First-principles data

Compound & Space group & Case & Theory & Remark & Result \\
\hline
Cl/Si(001)-(2×1) & - & band of the Ge-Cl stretch of Cl bonded to Ge (one mode per cell) at the reacting site before the step H(g) + Cl* → HCl(g) (at a surface Ge atom next to Ge), in-plane cell area of 2.4 nm² & rev-vdW-DF2 & - & average length of the bonds undergoing the stretching vibration 2.179 Å \\
a Si vacancy near the interface of SiO2 on Si(001) (model 3) & - & 3.3 Å into the Si from interface 2, at a site bonded to 4 Si & HSE06 hybrid DFT & one site in one model; the defect moves or rebonds away from this site & total spin magnetization in charge state +1 1 μ_B; d$_{min}$(Si–Si) across the vacancy, q = +1 2.35 Å; largest atomic Hirshfeld spin population, on Si, charge state +1 0.50 μ_B \\
In in place of one Ir atom 0.6 Å below the Si-terminated IrSi(011) surface & - & axes b < a < c, In relaxes off the site & rev-vdW-DF2 & - & height of In relative to the top atomic plane of the clean surface 0.96 Å; off-site displacement of In 1.65 Å; closest indium–iridium contact distance 2.76 Å; closest indium–silicon contact distance 2.86 Å; partial charge on In from Bader analysis 0.48 e; largest shift in a host atom's position 0.25 Å \\
wurtzite aluminium nitride & P6$_3$mc & (H$_\text{i}$ + Vac$_\text{N}$) complex, charge +1, spin 1/2, about C1 symmetry, nucleus: N with 4 Al at 1.86 to 1.89 Å, 1.86 Å from the atom with the most spin, mean of 2 alike & HSE06 hybrid DFT & this charge is never the stable one & principal component of A(¹⁴N) with the smallest absolute value 14.5 MHz; intermediate-magnitude principal value of the ¹⁴N hyperfine tensor 14.7 MHz; ¹⁴N hyperfine A-tensor eigenvalue with the largest absolute value 21.6 MHz; core spin-polarisation contribution to the ¹⁴N Fermi contact term -1.93 MHz \\
low-density amorphous InGaZnO$_4$ (4.75 g/cm³) & - & O atom (bonded to 2 Ga and 1 Zn; 2.89 Å from the defect) at an O vacancy holding one H (charge -1; as H on metal; the missing O was bonded to 1 In, 2 Ga and 1 Zn; nearest metals Ga at 1.9 Å, Ga at 2.2 Å, In at 2.3 Å, Ga at 2.9 Å and Zn at 3.0 Å) & LAK on r2SCAN geometries & such values missed their lab check; a learned potential made the glass; metals trap two of the electrons, and in HSE06 such forms are almost never as stable as charge +1 & ¹⁷O C_Q 4.45 MHz \\
CH$_3$CHCHC(CH$_3$)O(ads) on NiAl(110) with Al/Ni termination & - & - & detailed balance with unit sticking on optB88-vdW//rev-vdW-DF2 & the same calculation in rev-vdW-DF2 missed its lab check on binding energies & log10 k$_{des}$ (s⁻¹) at 200 °C 5.6; log10 k$_{des}$ (s⁻¹) at 300 °C 8.0; log10 k$_{des}$ (s⁻¹) at 400 °C 9.6 \\
Al(C$_2$H$_5$)$_3$(ads) on RhAl(110) with Al/Rh termination & - & - & detailed balance with unit sticking on optB88-vdW//rev-vdW-DF2 & the same calculation in rev-vdW-DF2 missed its lab check on binding energies & log10 k$_{des}$ (s⁻¹) at 200 °C 1.2; log10 k$_{des}$ (s⁻¹) at 300 °C 4.3; log10 k$_{des}$ (s⁻¹) at 400 °C 6.4 \\
non-crystalline Ga$_2$O$_3$ & - & O atom (neighbours Ga at 1.85 Å (which has 4 O), Ga at 1.88 Å (4 O), Ga at 1.92 Å (4 O); 2.38 Å from the defect) at an O vacancy (charge +2; the missing O was bonded to 3 Ga; nearest metals Ga at 2.4 Å, Ga at 2.4 Å, Ga at 3.0 Å, Ga at 3.2 Å and Ga at 3.5 Å) & LAK ΔSCF on r2SCAN geometries & not checked against measurements; a learned potential made the glass; includes a lasting rearrangement of the glass; without the cell's charged background, about 0.2 eV higher per unit of positive charge & O 1s chemical shift in binding energy, referenced to the average of all O sites in the defect-free film 0.73 eV \\
w-AlN:Sc with Sc at 33.3% of cation sites & - & (0001) film, +1% biaxial strain, one Al$_{32}$Sc$_{16}$N$_{48}$ SQS, single-domain & r2SCAN meta-GGA & not checked against measurements & C11 304 GPa; C12 141 GPa; C13 130 GPa; C33 188 GPa; C44 110 GPa \\
bare W(110) & - & reaction MoF6 → MoF5* + F* at a full inhibitor layer of acetylacetone (enol) (bound by Hacac → C5H7O2* + ½ H2; 2.7 per nm²), 1.48 nm² cell & optB88-vdW//r2SCAN+rVV10 & not checked against measurements; the inhibitors move aside, over an unknown barrier; the top may be a constrained point on the way into the layer & saddle-point energy relative to the isolated reactants -0.62 eV; inhibitor-induced shift in transition-state energy (inhibited minus uninhibited surface, each at its best site) 2.08 eV \\
gaseous [Mg(nPr)2]2 & - & - & PBE0-D3(BJ) & - & dipole moment of the molecule, μ 0.05 D; E(HOMO) -5.93 eV; computed E$_{gap}$ (HOMO-LUMO) 5.47 eV; E$_{ZPVE}$ 970.2 kJ mol⁻¹; standard entropy S° at 298 K 649 J/(mol K); calculated harmonic wavenumber of the strongest IR absorption band 3073 cm⁻¹ \\
Sn_Se substitutional impurity in free-standing monolayer SnSe with a puckered honeycomb lattice & - & - & r2SCAN+rVV10 & an unsure charge correction; such values missed their lab check & (2+/0) transition level above the valence band 0.13 eV; (2+/0) transition level below the conduction band 1.26 eV; ε(+2/0) − E$_{vac}$ -4.53 eV \\